Simulation summary

r2SCAN+D3(BJ) run on OF2 in Pnma, pressurized to 4 GPa (remark: doubtful) finished: m_e* = 1.62 m0
mBJ run on Rb2LaReN4 in I-4, in the K2LaReN4 lattice (remark: doubtful) finished: m_e* = 1.48 m0
mBJ run on CdMnSe2 in Cm, biaxially strained by +0.8% in the (001) plane finished: m_e* = 0.26 m0
HSE06+D3(BJ) run on C12H32N2O9 in C2 finished: m_e* = 1.70 m0
GLLB-SC run on ordered Mg0.5Cd0.5TlF3 in P4/mmm, pressurized to 12 GPa finished: m_e* = 0.49 m0
r2SCAN+D3(BJ) run on Sr3Bi2Se6 in R-3m, [1-100] axis strained uniaxially by -2.4% finished: m_e* = 0.29 m0
r2SCAN meta-GGA run on ordered In0.6Al0.3Ga0.1P in Pm, biaxially strained by -3% in the (100) plane finished: m_e* = 0.39 m0
r2SCAN meta-GGA run on ZnO in P3m1, (0001) in-plane biaxial strain of +3.6%, no out-of-plane cell relaxation finished: m_e* = 0.17 m0; vs measured: unstrained ZnO (phase not stated): electron mass 0.24 m_e (single crystal, bare mass, above LO phonon frequency, Faraday effect)
rev-vdW-DF2 run on AsSeCl in P21/m finished: m_e* = 0.29 m0
r2SCAN meta-GGA run on Zn2SO4 in P2/c (remark: doubtful) finished: m_e* = 0.40 m0
r2SCAN+D3(BJ)-ATM run on C4H6N4O3S2 in P-1, pressurized to 1 GPa (remark: doubtful) finished: m_e* = 2.81 m0
r2SCAN+rVV10 run on YGeNO2 in Imma finished: m_e* = 0.70 m0
rev-vdW-DF2 run on MgGeO3 in P21/m, pressurized to 2 GPa finished: m_e* = 0.37 m0
r2SCAN+D3(BJ) run on C4H6 in C2/m, biaxially strained by -2.25% in the (001) plane (remark: doubtful) finished: m_e* = 0.66 m0
r2SCAN+SOC run on Zn3S2Se in R3m finished: m_e* = 0.17 m0
DFT (PBEsol) run on Cs2CaSnO4 in P2/m finished: m_e* = 0.31 m0
rev-vdW-DF2 run on SnPt2Se6 in C2/m (remark: doubtful: the gap is so narrow that the bands may be inverted) finished: m_e* = 0.38 m0
MS1 run on BeAl2SiN4 in I-42m finished: m_e* = 0.37 m0
rev-vdW-DF2 run on ordered Hf0.5Zr0.5S1.75Se0.25 in P3m1, [0001] axis strained by +2%, remaining dimensions unchanged finished: m_e* = 0.61 m0
rVV10 run on C4H8N2O2Se in P-1, biaxially strained by +1% in the (010) plane (remark: doubtful) finished: m_e* = 3.29 m0
r2SCAN+D3(BJ) run on ordered WS0.75Se1.25 in Pm, biaxially strained by -0.8% in the (001) plane (remark: doubtful) finished: m_e* = 0.48 m0
DFT-LDA run on W3Se2Te4 in P3m1, [1-100] axis strained uniaxially by -0.8% finished: m_e* = 0.45 m0
SCAN+rVV10 run on RbH2I in Pmmn (remark: doubtful: it relaxed to a cell whose proportions differ from the given one's by over 8%) finished: m_e* = 1.02 m0
HISS run on Ca4SbBr5 in C2/m, +3% uniaxial strain along [010] finished: m_e* = 0.49 m0
HLE16 run on KAlO2 in Pbca, biaxially strained by +1.6% in the (001) plane finished: m_e* = 0.53 m0
r2SCAN meta-GGA run on Sc3IrO6 in R-3 (remark: doubtful) finished: m_e* = 2.52 m0
DFT-LDA run on C4H8N3O4P in P1 (remark: doubtful) finished: m_e* = 5.09 m0
MGGAC run on Sr2BiSbO4BrCl in Pm, pressurized to 2 GPa finished: m_e* = 0.91 m0
DFT (PBEsol) run on SiGeS4 in I-4 finished: m_e* = 0.77 m0
r2SCAN meta-GGA run on ZnHfO3 in R-3c finished: m_e* = 0.40 m0
DFT (PBEsol) run on wolframite-type MgMoO4 finished: m_e* = 1.80 m0
DFT (PBEsol) run on Cd5HgS3Te3 in Cm (remark: doubtful: the gap is so narrow that the bands may be inverted) finished: m_e* = 0.04 m0